- Ta(NH)Cl2* on the N-terminated ε-TaN(10-11) surface: rev-vdW-DF2 (remark: some starts fell apart, so it may be short-lived) N-H bond length within the adsorbate 1.03 Å
- surface-bound Mo(HF)(NH)F on (001)-oriented, Mo/N-terminated beta-phase Mo2N: rev-vdW-DF2 (remark: some starts fell apart, so it may be short-lived) N-H bond length within the adsorbate 1.02 Å
- Ti(NH2)Cl4 on N/Ti-terminated TiN(100): rev-vdW-DF2 N-H bond length within the adsorbate 1.02 Å
- Hf(NH)F4 on Hf/N-terminated HfN(100): rev-vdW-DF2 (remark: the program warned about an electronic state) N-H bond length within the adsorbate 1.02 Å